{"formula": "SrZn₂AlSi", "sg": "I4mm, #107", "xc": "DFT (PBEsol)", "cell volume per atom [Å3/atom]": 19.3}
{"formula": "Fe₅Co₃", "sg": "I4/mmm, #139", "case": "(100) surface, 7.9 Å film", "xc": "hybrid DFT (HSE06)", "magnetic moment [Bohr magnetons per atom]": 2.57}
{"formula": "rutile NiF₂", "sg": "P4₂/mnm, #136", "case": "Cl_F center, 1 in 16", "xc": "DFT-LDA", "total spin moment m_s of the cell [μB]": 0.000, "largest local magnetic moment (spin contribution) [μB]": 1.570}
{"formula": "MgZn₃Se₂Te₂", "sg": "Cm, #8", "case": "P_Te center (next to 2 Mg and 2 Zn), 25% P", "xc": "DFT (r2SCAN)", "cell length a [angstrom]": 14.02, "unit cell dimension b [angstrom]": 4.104, "unit-cell edge length c [angstrom]": 7.164, "average of the 4 shortest interatomic distances from the doping site [angstrom]": 2.392, "relative change in volume per atom [%]": -4.772}
{"formula": "C₂N₂H₅Cl", "sg": "Cmc2₁, #36", "case": "2D form, 2 layers", "xc": "rVV10", "remark": "doubtful", "ionization energy [eV]": 7.35}
{"formula": "Fr₂MgF₄", "sg": "I4/mmm, #139", "case": "(100) surface, 8.4 Å film", "xc": "hybrid DFT (HSE06)", "mean nearest-neighbour distance [angstrom]": 2.267, "film thickness measured between the outermost atomic centers [angstrom]": 6.861, "minimum nearest-neighbour distance [angstrom]": 1.907}
{"formula": "Sc₄Bi₂O", "sg": "I4/mmm, #139", "case": "(100) surface, 8.6 Å film", "xc": "DFT (r2SCAN)", "density of states within about 0.2 eV of the Fermi energy [states/eV per atom]": 0.926}
{"formula": "Ca₁₂SnSi₃O₄", "sg": "Pm, #6", "xc": "hybrid DFT (HSE06)", "remark": "doubtful: it includes the strain energy of another functional's geometry", "ΔH_mix relative to Ca₃SiO (Pnma) and Ca₃SnO (Pnma) [meV per atom]": 7.736}
{"formula": "Pd₈ZnIn₂", "sg": "C2/m, #12", "xc": "DFT (PBEsol)", "remark": "without LO-TO splitting", "highest-frequency Γ mode without LO–TO splitting [cm⁻¹]": 206}
{"formula": "CaMnRhP₂", "sg": "I4̄m2, #119", "case": "V_Rh× center, 25-atom cell, from the pure elements", "xc": "hybrid DFT (HSE06)", "remark": "doubtful: it includes the strain energy of another functional's geometry", "formation energy E_f [eV]": 2.34}
{"formula": "La₂PdZn₄Ga₃", "sg": "P4̄m2, #115", "case": "Ga_La× center, 30-atom cell", "xc": "DFT (PBEsol)", "density of states within about 0.4 eV of the Fermi energy [states/eV per atom]": 0.456}
{"formula": "MnRuBi₃P", "sg": "Pm, #6", "xc": "DFT (PBEsol)", "remark": "not the ground state", "density of states within about 0.4 eV of the Fermi energy [states/eV per atom]": 0.673, "spin polarization around the Fermi energy [%]": -28.12, "largest local magnetic moment (spin contribution) [μB]": 2.367, "ΔH_mix relative to MnRuP₄ (P2/m) and MnRuBi₄ (P2/m) [meV per atom]": 110.4}
{"formula": "Ag₂CuAl₅", "sg": "Cmmm, #65", "xc": "DFT (r2SCAN)", "cell length a [angstrom]": 5.550, "unit cell dimension b [angstrom]": 15.95, "unit-cell edge length c [angstrom]": 2.822, "theoretical density [g cm⁻³]": 5.508, "mean nearest-neighbour distance [angstrom]": 2.735, "Ag–neighbour distance averaged over the 12 closest atoms [angstrom]": 2.847}
{"formula": "Ag₄Cu₃", "sg": "R3̄m, #166", "case": "V_Cu× center (next to 12 Cu), 28-atom cell, Ag-rich", "xc": "DFT (PBEsol)", "formation energy E_f [eV]": 1.51}
{"formula": "TiCoNi₄Al₄", "sg": "Cm, #8", "xc": "DFT (r2SCAN)", "cell volume per atom [Å3/atom]": 12.0}
{"formula": "Ti₃Al", "sg": "Pmmn, #59", "xc": "BLYP", "density of states within about 0.2 eV of the Fermi energy [states/eV per atom]": 0.991}
{"formula": "TaPdNiTe₃", "sg": "P2₁/m, #11", "case": "2D form, 1 layer", "xc": "rVV10", "work function φ [eV]": 4.69}
{"formula": "InSnI3", "sg": "C2/m", "case": "(110) surface, 8.6 Å film", "xc": "PET-OMAD-S+D3(BJ) (machine-learned potential)", "surface energy per unit area [J/m2]": 0.34}
{"formula": "SeS", "sg": "P2₁2₁2₁, #19", "case": "Sb_S center (site 2 of 2), 1 in 16", "xc": "HSE06+D3(BJ)", "computed largest gap near E_F [eV]": 0.913, "computed energy gap between occupied and unoccupied states [eV]": 0.830, "total spin moment m_s of the cell [μB]": 1, "largest local magnetic moment (spin contribution) [μB]": 0.292}
{"formula": "Ag₃Cu", "case": "(110)-oriented film, about 8 Å thick ({100} on the underlying cubic axes)", "xc": "hybrid DFT (HSE06)", "remark": "doubtful", "density of states within about 0.2 eV of the Fermi energy [states/eV per atom]": 0.298}
{"formula": "LuSi₂TaO₈", "sg": "I4̄m2, #119", "case": "V_O× center (site 1 of 2), 36-atom cell, from the pure elements", "xc": "DFT (PBEsol)", "formation energy E_f [eV]": 5.71}
{"formula": "CsAgBr₂Cl", "sg": "I4/mmm, #139", "case": "Br_Ag× center (4-fold site), 30-atom cell", "xc": "hybrid DFT (HSE06)", "remark": "doubtful", "total spin moment m_s of the cell [μB]": 0.000}
{"formula": "Y₃Ag₂Si₄", "sg": "C2/m, #12", "xc": "DFT (PBEsol)", "density of states within about 0.2 eV of the Fermi energy [states/eV per atom]": 0.328, "Hill-averaged shear modulus G_H [GPa]": 58.95, "Young's modulus (Voigt–Reuss–Hill average) [GPa]": 147.4, "ν (Hill average)": 0.250, "polycrystalline longitudinal sound velocity [km/s]": 5.609, "polycrystalline transverse sound velocity [km/s]": 3.239}
{"formula": "AgLiCdSiSeS₃", "sg": "P1, #1", "xc": "PET-OMAD-S+D3(BJ) (machine-learned potential)", "bulk modulus B [GPa]": 56}